First-principles data

Ta2Ag (space group P-3m1, trigonal) / MACE-MPA-0 (machine-learned potential) / ΔHf 0.37 eV/atom
PbCaHf2O6 (space group P4/mmm, tetragonal) / DFT-PBE (remark: doubtful: it includes the strain energy of another functional's geometry) / ΔHf -2.83 eV/atom
PdWTe4 (space group P-3m1) / rev-vdW-DF2 / ΔHf 0.03 eV/atom
Nb2TaGeO8 (space group Pmm2, orthorhombic) / DFT-PBE (remark: doubtful: it includes the strain energy of another functional's geometry) / ΔHf -2.18 eV/atom
Co5Pd2 (space group C2/m, monoclinic) / DFT (LDA) (remark: doubtful: it includes the strain energy of another functional's geometry) / ΔHf 0.08 eV/atom
Ga2S2Se (space group P-3m1, trigonal) / DFT (LDA) (remark: doubtful: it includes the strain energy of another functional's geometry) / ΔHf -0.42 eV/atom
Cs3CuCoO4 (space group Cmcm, orthorhombic) / PBE+U / ΔHf -1.38 eV/atom
In2NP (space group P3m1, trigonal) / DFT-PBE / ΔHf 0.10 eV/atom
MnFeCr4S8 (space group F-43m, cubic) / DFT-PBEsol (remark: not the ground state) / ΔHf -0.60 eV/atom
WMnFe4 (space group P63mc, hexagonal) / rSCAN (remark: doubtful: it includes the strain energy of another functional's geometry) / ΔHf 0.16 eV/atom
Ti5C2N3 (space group C2/m, monoclinic) / DFT-r2SCAN / ΔHf -1.64 eV/atom
Ge2HfTiO8 (space group Immm) / DFT-PBE (remark: doubtful: it includes the strain energy of another functional's geometry) / ΔHf -2.32 eV/atom
zirconium germanate (space group P4/nbm, tetragonal) / DFT-r2SCAN / ΔHf -2.76 eV/atom
WCrO6 (space group Pmm2, orthorhombic) / DFT-PBEsol / ΔHf -1.80 eV/atom
MgZn2O3 (space group Cm, monoclinic) / DFT-PBE / ΔHf -1.84 eV/atom
MgNi2O3 (space group P-3m1, trigonal) / DFT-PBEsol / ΔHf -1.32 eV/atom